{"compound": "triclinic Y4Zr3O12", "space_group": "P-1", "method": "HSE", "BTE-calculated a-axis lattice thermal conductivity κL at T = 300 K at the HSE06 level [W/mK]": 6.14, "HSE06 phonon thermal conductivity in the b direction at 300 K from Boltzmann transport theory [W/mK]": 7.02, "HSE06 lattice thermal conductivity κ_lat in the c direction at 300 K from the phonon Boltzmann equation [W/mK]": 5.35, "cutoff MFP giving half of the total lattice thermal conductivity at 300 K by the BTE with the HSE06 hybrid functional [nm]": 53.7, "κL,avg (300 K, isotopically pure, BTE, HSE06) [W/mK]": 6.25, "four-phonon scattering fraction for heat-carrying phonons at 300 K (BTE, HSE06) [%]": 3.7}
{"compound": "CdAlBiTe", "space_group": "R3m", "method": "r2SCAN+rVV10", "lattice thermal conductivity along the most conductive direction at 300 K (BTE, r2SCAN) [W/mK]": 6.50}
{"compound": "monoclinic Fe4GeAs3", "space_group": "Pm", "method": "r²SCAN", "mean atomic volume [A^3/atom]": 14.0}
{"compound": "cubic Cs3SbS3", "space_group": "P2_13", "method": "r2SCAN, of the electrons alone, at long wavelengths", "n_max − n_min": 0.000, "refractive index n": 1.892}
{"compound": "cubic RhCuGa2", "space_group": "Fm-3m", "method": "r²SCAN", "density ρ [g/cm³]": 9.46, "ΔE vs. competing phases [meV/atom]": 146, "cohesive energy [eV/atom]": 4.08, "N(EF) [per eV per atom]": 0.37}
{"compound": "NbNi4Au", "space_group": "F-43m", "method": "r²SCAN", "mean atomic volume [A^3/atom]": 12.5}
{"compound": "ScCoAl", "space_group": "Amm2", "method": "r²SCAN", "calculated band-gap energy [eV]": 0.00}
{"compound": "hexagonal SrLa4Si3O13(10-11)", "space_group": "P6_3", "method": "r²SCAN", "surface energy γ [J/m2]": 1.20}
{"compound": "cubic RuAuBe2", "space_group": "Fm-3m", "method": "r2SCAN+rVV10", "bulk modulus [GPa]": 215}
{"compound": "rhombohedral Mg3WO6", "space_group": "R-3", "method": "HSE", "maximum phonon frequency ω_max at Γ (HSE06, no NAC) [cm-1]": 878, "band strength A of the most intense infrared absorption with the HSE06 hybrid functional [km/mol per formula unit]": 2191, "HSE06 total integrated infrared absorption intensity per unit volume [km/mol per Å³]": 88.98, "strongest IR line intensity normalized to the sum of all IR intensities, calculated with HSE06 [%]": 23}
{"compound": "trigonal Sc2Pd3Ga", "space_group": "P-3m1", "method": "r²SCAN", "heat of formation [eV/atom]": -0.88}
{"compound": "orthorhombic Ra2CoO3", "space_group": "Immm", "method": "r2SCAN+rVV10, with HSE06's ε∞", "highest phonon frequency at Γ with the non-analytical term correction [cm-1]": 643, "total bandwidth of hyperbolic dispersion [cm-1]": 415}
{"compound": "orthorhombic HgZn3S4", "space_group": "Pmn2_1", "method": "HSE", "magnetic moment [Bohr magnetons per atom]": 0.00}
{"compound": "monoclinic Ca3Pt7Si4", "space_group": "C2/m", "method": "r²SCAN", "density ρ [g/cm³]": 11.19, "ΔE vs. competing phases [meV/atom]": 42, "cohesive energy [eV/atom]": 5.61, "N(EF) [per eV per atom]": 0.35}
{"compound": "defect chalcopyrite HgAl2S4", "method": "r2SCAN+rVV10", "G-modulus [GPa]": 23, "tensile modulus [GPa]": 60}
{"compound": "Ta2GaC MAX phase", "space_group": "P63/mmc", "system": "(20-21) surface", "method": "r²SCAN", "surface energy γ [J/m2]": 2.23}
{"compound": "Na2MgSnS4", "space_group": "P2/m", "method": "r2SCAN+rVV10", "remark": "without LO-TO splitting", "maximum zone-center phonon frequency (no LO-TO splitting) [cm-1]": 329}
{"compound": "orthorhombic SmAlO3", "method": "HSE", "density ρ [g/cm³]": 7.18, "ΔE vs. competing phases [meV/atom]": -21, "experiment": "density 7.18 g/cm³ (perovskite)"}
{"compound": "Bi2Fe4O9", "space_group": "Pbam", "system": "gap: own, wavelength: 413, thickness: 200", "method": "r2SCAN+U", "calculated energy of the absorption threshold above the fundamental gap [eV]": 0.14, "calculated Kane energy parameter of the lowest vertical band-to-band transition [eV]": 0.02, "refractive index at 413 nm": 2.93, "Δn(413 nm)": 0.034}
{"compound": "monoclinic Ti5Sn2", "space_group": "C2/m", "method": "GGA-PBEsol", "density ρ [g/cm³]": 6.42, "ΔE vs. competing phases [meV/atom]": 36, "N(EF) [per eV per atom]": 1.20}
{"compound": "tetragonal HoPt7Sb2", "space_group": "I4/mmm", "method": "r²SCAN", "density ρ [g/cm³]": 15.98, "ΔE vs. competing phases [meV/atom]": -9, "N(EF) [per eV per atom]": 0.27}
{"compound": "monoclinic BaSn2Bi", "space_group": "Cm", "method": "GGA-PBEsol", "bulk modulus [GPa]": 37}
{"compound": "Tl2Ru2O7", "space_group": "Fd-3m", "method": "r²SCAN", "calculated band-gap energy [eV]": 0.06}
{"compound": "rhombohedral TiTa2Nb2", "space_group": "R-3m", "method": "r²SCAN", "heat of formation [eV/atom]": 0.03}
{"compound": "orthorhombic BaZnIn", "space_group": "Pnma", "method": "r²SCAN", "mean atomic volume [A^3/atom]": 29.0}
{"compound": "GdCuW2O8", "space_group": "P-1", "method": "r2SCAN+U", "bulk modulus [GPa]": 119}
{"compound": "trigonal Zr2O", "space_group": "P312", "method": "linear response in r2SCAN", "electron-phonon coupling strength": 0.61}
{"compound": "La5CoIn2", "space_group": "Pbam", "method": "r²SCAN", "density ρ [g/cm³]": 6.45, "ΔE vs. competing phases [meV/atom]": 45, "cohesive energy [eV/atom]": 4.01, "N(EF) [per eV per atom]": 0.88}
{"compound": "trigonal Ba2Ga3Sn(01-12)", "space_group": "P3m1", "method": "r²SCAN", "surface energy γ [J/m2]": 0.60}
{"compound": "monoclinic SrNi4O8", "space_group": "C2/m", "method": "r2SCAN+U", "density ρ [g/cm³]": 4.64, "ΔE vs. competing phases [meV/atom]": 52}
{"compound": "orthorhombic perovskite BaPbO3", "method": "r²SCAN", "G-modulus [GPa]": 40, "tensile modulus [GPa]": 109}
{"compound": "triclinic CaTi2S4", "space_group": "P-1", "method": "r²SCAN", "density ρ [g/cm³]": 3.08, "ΔE vs. competing phases [meV/atom]": 52, "cohesive energy [eV/atom]": 5.15, "N(EF) [per eV per atom]": 0.20}